Computed values

According to r²SCAN, interstitial hydrogen in amorphous Ga$_2$O$_3$ (remark: a learned potential made the glass; the activation energy is too high, to judge by measurements) has a standard deviation across samples of the long-range diffusion barrier starting from the lowest-energy site, charge +1 of 0.19 eV.

At the HSE06 level, H_i in a-In-Sn-O (In:Sn = 5:1) (remark: a learned potential made the glass; the activation energy is too high, to judge by measurements on In-Ga-Zn oxides) shows a standard deviation across samples of the long-range diffusion barrier starting from the lowest-energy site, charge +1 of 0.08 eV.

At the r²SCAN level, interstitial H in amorphous In-Zn oxide (In:Zn = 1:2) (remark: a learned potential made the glass; the activation energy is too high, to judge by measurements) shows a standard deviation across samples of the long-range diffusion barrier starting from the lowest-energy site, charge +1 of 0.17 eV.

According to HISS, H_i in a-Ga-Zn-O (Ga:Zn = 1:5) (remark: a learned potential made the glass; the activation energy is too high, to judge by measurements) has a standard deviation across samples of the long-range diffusion barrier starting from the lowest-energy site, charge +1 of 0.25 eV.

According to r²SCAN, amorphous indium silicon zinc oxide (In:Si:Zn = 3:1:2 in atomic ratio) with interstitial hydrogen (remark: a learned potential made the glass; the activation energy is too high, to judge by measurements on In-Ga-Zn oxides) has a standard deviation across samples of the long-range diffusion barrier starting from the lowest-energy site, charge +1 of 0.09 eV.